HfZr4TiN6 (Cm, monoclinic), carbon-on-nitrogen substitution (site 3 of 6), 1 out of 18
functional: r²SCAN
density of states within about 0.4 eV of the Fermi level: 0.278 states/eV per atom

rutile VO2 (P42/mnm, tetragonal), (1 0 0)-oriented surface, slab thickness = 6.8 Å
functional: GGA-PBE
remark: doubtful: it includes the strain energy of another functional's geometry
surface energy: 0.52 J/m²

CdHfO3 (R3c, rhombohedral), neutral hafnium vacancy, cell size N_atoms = 70
functional: r²SCAN
calculated widest gap near the Fermi level: 2.786 eV
calculated gap between filled and empty levels: 0.000 eV

Ga2TeSe (R3m, rhombohedral), 2D slab, 1 monolayer
functional: PBE+D3(BJ)
formation energy: -0.35 eV per atom

In6TeSSe4 (Cm, monoclinic)
functional: PBE+D3(BJ)
mean spacing of the layers: 8.354 Å

Ge2SnSi3N8 (Cm, monoclinic)
functional: PET-OMat-S (machine-learned potential)
shear modulus (Hill average): 181.6 GPa
Young's modulus (Hill average): 429.1 GPa
highest zone-centre vibration of the computed cell: 840.4 cm⁻¹
energy of mixing from GeSi2N4 and GeSn2N4 in the R3m structure: 103.2 meV/atom

TiTaSi4 (F222)
functional: DFT-LDA
density of states within about 0.4 eV of the Fermi level: 0.293 states/eV per atom

SiGe2N4 (P1), In substituting for Ge (site 6 of 8), 1 in 8
functional: DFT-LDA
calculated widest gap near the Fermi level: 2.669 eV
calculated gap between filled and empty levels: 0.000 eV

K2Li2HfTiN4 (I-42m, tetragonal)
functional: mBJ
calculated band gap: 3.02 eV

WC-type TaN, (11-20)-oriented surface, slab thickness = 4.4 Å
functional: GGA-PBEsol
surface energy: 3.54 J/m²

ceria (CeO2) (Fm-3m, cubic), (1 1 1)-oriented surface, slab thickness = 6.3 Å
functional: GGA-PBE
surface energy: 0.66 J/m²
measured: CeO2 (Fm-3m): mean surface energy = 0.86 J/m² (surface enthalpy, hydrated surface, averaged over facets, calorimetry on nanoparticles)

AgI (I-4m2, tetragonal), neutral iodine vacancy, +3% biaxial strain in the (001) plane, 32-atom supercell
functional: GGA-PBE
mean outward shift of the defect site's first shell of neighbours: 1.004 Å
largest shift of a host atom: 1.004 Å